First-principles data

SevenNet-0 (machine-learned potential) gives FeGa2Te4 (iron gallium telluride) (space group P-42m) (remark: not the ground state) a formation energy of -0.2 eV per atom. PBE predicts that TaPtSe4 (tantalum platinum selenide) (space group P2/m) (remark: doubtful: it includes the strain energy of another functional's geometry) has a formation energy of -0.5 eV per atom. MACE-MPA-0 (machine-learned potential) gives β-lithium aluminide a formation energy of -0.2 eV per atom. As measured, it has a formation enthalpy of -48.1 kJ/mol, or -0.249 eV/atom (298 K). WC gives Lu2TaNbO8 (space group P2) (remark: doubtful: it includes the strain energy of another functional's geometry) a formation energy of -3.4 eV per atom. LDA predicts that alpha-magnesium sulphate (remark: doubtful: it includes the strain energy of another functional's geometry) has a formation energy of -2.3 eV per atom. In experiments on MgSO4 (Cmcm), the formation enthalpy is -1284.9 kJ/mol (298 K). PBEsol predicts that ZrCrN2 (zirconium chromium nitride) (space group P4/mmm) has a formation energy of -1.2 eV per atom. PET-MAD-S 1.6 (machine-learned potential) gives ordered MoS0.25Se0.25Te1.5 (space group Pm) (remark: doubtful: it includes the strain energy of another functional's geometry) a formation energy of -0.4 eV per atom. PBE predicts that ordered Sn0.5Si1.5GeC (space group P3m1) (remark: doubtful: it includes the strain energy of another functional's geometry) has a formation energy of 0.2 eV per atom.